Simulation summary

Formula, Space group, Method, Conduction-band effective mass parallel to the ab plane [m_0], Electron effective mass along [001] [m_0]
MnHf4(PO4)6, "R-3, rhombohedral", r2SCAN+U, 28, 9.8